First-principles data

MgZnGaS3Cl (space group Pm), (001) surface by r2SCAN => surface energy 0.05 J/m²
Rh1 Si1 Ti1(210) (space group Pnma, no. 62) by r2SCAN => surface energy 2.14 J/m²